First-principles data

| Crystal | Symmetry | System | Method | Remark | Result |
|---|---|---|---|---|---|
| amorphous carbon-doped silicon oxide (SiCOH) with a methyl/Si molar ratio of unity (represented by Si22C22O33H66) | - | reaction Si-CH3 + H2 → Si-H + CH4 of one molecule with one Si-CH3 bond, single typical site: bond length 1.84 Å, Si under attack with 3 O and 1 C neighbors, departing C with 3 H and 1 Si neighbors and angles to the bond of 110°, 111° and 113° | transition-state theory on r²SCAN+rVV10 | not checked against measurements; the glass is a bond-switching model; other bonds change too; no tunnelling or back reaction | log10 of the prefactor in s⁻¹ (including the zero-point term, 900 °C) 11.1 |
| ruthenium aluminide | Pm-3m, no. 221 | aluminum-site iridium (IrAl) | r²SCAN + defect scattering theory | not checked against measurements; it's magnetic in only some functionals | residual resistivity in the dilute limit 6.73 μΩ cm per at.% |